Simulation summary

SmHg2 (space group P6/mmm) by r²SCAN (remark: 4f moments left out; the magnetic order is undecided) => largest atomic moment 0.12 μB, magnetisation 0.03 T, size of the spin polarisation at Fermi level 24 %, lead of parallel spins over the best other order 3.7 meV per magnetic atom
LiMnTe2 (space group #58) by r²SCAN => largest atomic moment 4.11 μB, magnetisation 0.48 T, size of the spin polarisation at Fermi level 94 %, lead of parallel spins over the best other order 70.2 meV per magnetic atom
Cs2Co2Te2Cl (space group #139) by r²SCAN+rVV10 (remark: the magnetic order is undecided) => largest atomic moment 2.09 μB, magnetisation 0.26 T, size of the spin polarisation at Fermi level 4 %, lead of parallel spins over the best other order 0.0 meV per magnetic atom
NaMn2HS2 (space group #107) by r²SCAN => largest atomic moment 3.63 μB, magnetisation 0.00 T, lead of parallel spins over the best other order -377 meV per magnetic atom
Cr2B2O5 (space group #2) by r²SCAN+U => largest atomic moment 3.13 μB, magnetisation 0.00 T, lead of parallel spins over the best other order -20 meV per magnetic atom
Fe4B (space group #14) by r²SCAN => largest atomic moment 2.89 μB, magnetisation 2.24 T, size of the spin polarisation at Fermi level 46 %, lead of parallel spins over the best other order 79 meV per magnetic atom; vs expt.: Fe4B (amorphous): saturation magnetisation 1.61 T (298 K)
CoPt (space group #62) by PBE => largest atomic moment 1.96 μB, magnetisation 1.00 T, size of the spin polarisation at Fermi level 69 %, lead of parallel spins over the best other order 156 meV per magnetic atom; vs expt.: CoPt (CuAuI type, P4/mmm): ordered moment 1.6 μB (for Co, ordered); CoPt (P4/mmm): saturation magnetisation 1 T (0 K, bulk)
CsMnHfF7 (space group Amm2) by r²SCAN+U => largest atomic moment 4.24 μB, magnetisation 0.00 T, lead of parallel spins over the best other order -8 meV per magnetic atom
LiMn2Ge (space group #123) by r²SCAN => largest atomic moment 3.87 μB, magnetisation 0.00 T, size of the spin polarisation at Fermi level 0.0 %, lead of parallel spins over the best other order -129.2 meV per magnetic atom
FeCrO3 (space group #148) by r²SCAN => largest atomic moment 3.73 μB, magnetisation 0.00 T, lead of parallel spins over the best other order -207 meV per magnetic atom
CsTi2Cl7 (space group P2/c) by PBE => largest atomic moment 0.73 μB, magnetisation 0.00 T, lead of parallel spins over the best other order -4 meV per magnetic atom
TiCrIr2B2 (space group #189) by r²SCAN => largest atomic moment 1.93 μB, magnetisation 0.12 T, size of the spin polarisation at Fermi level 20 %, lead of parallel spins over the best other order -87 meV per magnetic atom; vs expt.: TiCrIr2B2 (phase not stated): saturation moment per atom 0.0083 μB (2 K, at 5 T)
Ca4Gd2Mg3 (space group #139) by PBE => largest atomic moment 7.19 μB, magnetisation 0.00 T, size of the spin polarisation at Fermi level 0.0 %, lead of parallel spins over the best other order -9 meV per magnetic atom
Ra2MnReO6 (space group #225) by r²SCAN => largest atomic moment 4.18 μB, magnetisation 0.33 T, size of the spin polarisation at Fermi level 100 %, lead of parallel spins over the best other order 75 meV per magnetic atom
PaUTc2 (space group Fm-3m) by PBE => largest atomic moment 1.35 μB, magnetisation 0.24 T, size of the spin polarisation at Fermi level 45 %, lead of parallel spins over the best other order 32 meV per magnetic atom
EuIr5 (space group #191) by r²SCAN => largest atomic moment 6.53 μB, magnetisation 0.61 T, size of the spin polarisation at Fermi level 38 %, lead of parallel spins over the best other order 31 meV per magnetic atom
NH4FeBr3 (space group #1) by r²SCAN+rVV10 => largest atomic moment 3.59 μB
Na3CuMn2Te4 (space group #8) by r²SCAN => largest atomic moment 4.25 μB, magnetisation 0.00 T, lead of parallel spins over the best other order -89.6 meV per magnetic atom
PuOCl (space group #129) by r²SCAN => largest atomic moment 4.39 μB, lead of parallel spins over the best other order 2 meV per magnetic atom
NiPdPt (space group Pmmm) by PBE => largest atomic moment 0.86 μB, magnetisation 0.40 T, size of the spin polarisation at Fermi level 60 %, lead of parallel spins over the best other order 54 meV per magnetic atom
Ba4CoO5 (space group P4/nmm) by PBE+U => largest atomic moment 2.44 μB, magnetisation 0.00 T, lead of parallel spins over the best other order -49 meV per magnetic atom
TaNiIr2 (space group P4/mmm) by r²SCAN => largest atomic moment 0.47 μB, magnetisation 0.15 T, size of the spin polarisation at Fermi level 32 %, lead of parallel spins over the best other order 28 meV per magnetic atom
Na2CrAs2 (space group #122) by r²SCAN => largest atomic moment 2.60 μB, magnetisation 0.20 T, size of the spin polarisation at Fermi level 100 %, lead of parallel spins over the best other order 119 meV per magnetic atom
Li2FeSiO4 (space group #82) by r²SCAN+U => largest atomic moment 3.32 μB, magnetisation 0.00 T, lead of parallel spins over the best other order -2.6 meV per magnetic atom